Calculated properties

FeLaSe3 (Pnma, orthorhombic) / MS-B86bl / D(E) averaged from about 0.4 eV below to about 0.4 eV above EF: 0.437 states/eV per atom / spin polarization P close to the Fermi level: -3.94 % / highest spin magnetic moment among all atomic sites: 2.627 μB
ZrCoSi (Pnma) / LDA / D(E) averaged from about 0.4 eV below to about 0.4 eV above EF: 0.716 states/eV per atom
Sc3Ge4 (Cmcm, orthorhombic) / MS-B86bl / D(E) averaged from about 0.4 eV below to about 0.4 eV above EF: 0.343 states/eV per atom
RhMnAsO (Pmmn, orthorhombic), spins up-down-up-down / PBEsol / D(E) averaged from about 0.4 eV below to about 0.4 eV above EF: 0.318 states/eV per atom / highest spin magnetic moment among all atomic sites: 3.917 μB / energy difference ΔE with respect to the FM-initialised solution: -122.7 meV per Mn atom
Cu6GdLaCa (P6_3/mmc, hexagonal) / HSE06 / D(E) averaged from about 0.4 eV below to about 0.4 eV above EF: 0.493 states/eV per atom / spin polarization P close to the Fermi level: 4.72 % / highest spin magnetic moment among all atomic sites: 7.227 μB
HfTa2Sr3O9 (P-3m1, trigonal) / TM / D(E) averaged from about 0.4 eV below to about 0.4 eV above EF: 0.215 states/eV per atom
Al4Cu2NiRh (Immm, orthorhombic) / r²SCAN / D(E) averaged from about 0.4 eV below to about 0.4 eV above EF: 0.288 states/eV per atom / total energy with respect to the Amm2-ordered phase: 3.601 meV/atom
orthorhombic dinickel silicide, -2.25% biaxial strain in the (100) plane / mBEEF / D(E) averaged from about 0.4 eV below to about 0.4 eV above EF: 0.352 states/eV per atom
SnCd6SSe6 (R3m, rhombohedral) / LDA / D(E) averaged from about 0.4 eV below to about 0.4 eV above EF: 0.142 states/eV per atom
Ga2Al5As4Bi3 (R3m, rhombohedral), on the lattice of Ga2Al5P4Bi3 / r²SCAN / D(E) averaged from about 0.4 eV below to about 0.4 eV above EF: 0.039 states/eV per atom / G_VRH: 34.57 GPa / modulus of elasticity (Hill average): 89.99 GPa / c11: 128.7 GPa / c12: 52.65 GPa / c13: 43.55 GPa
Al8Cu4Rh3Co (Imm2, orthorhombic), +0.75% biaxial strain in the (001) plane / r²SCAN / D(E) averaged from about 0.4 eV below to about 0.4 eV above EF: 0.126 states/eV per atom / strain energy per atom: 1.669 meV/atom / average in-plane stress (σxx + σyy)/2 (tensile > 0): 2.778 GPa
Pt3SnZrSe10 (P3m1, trigonal) / HSE06+D3(BJ) / D(E) averaged from about 0.4 eV below to about 0.4 eV above EF: 0.090 states/eV per atom
NiPtZn10 (Imm2) / HSE06 / D(E) averaged from about 0.4 eV below to about 0.4 eV above EF: 0.233 states/eV per atom
Ni5Rh7 (Pmm2, orthorhombic) / HSE12s / D(E) averaged from about 0.4 eV below to about 0.4 eV above EF: 0.476 states/eV per atom / spin polarization P close to the Fermi level: -5.92 % / highest spin magnetic moment among all atomic sites: 1.501 μB
Ni4Ca7Sr (P1, triclinic), +4.5% biaxial strain in the (100) plane, other dimensions held / PBEsol / D(E) averaged from about 0.4 eV below to about 0.4 eV above EF: 0.864 states/eV per atom / strain energy per atom: 18.80 meV/atom / average in-plane stress (σxx + σyy)/2 (tensile > 0): 2.050 GPa
ReWMoNbSe8 (Pmm2, orthorhombic), -0.75% biaxial strain in the (010) plane / HSE12 / D(E) averaged from about 0.4 eV below to about 0.4 eV above EF: 0.255 states/eV per atom